GaSnTi4 (space group P-6m2) | PBEsol | density of electronic states g(E) within roughly 0.2 eV on either side of the Fermi level: 1.021 states/eV per atom